When the (010) face of OsCs2O2F4 [#12] (d_slab = 6.3 Å) is calculated with hybrid DFT (HSE06), the average nearest-neighbor distance ⟨d_NN⟩ is 2.085 Å, the slab thickness between the outermost nuclei is 5.444 Å and the minimum nearest-neighbour distance is 1.723 Å.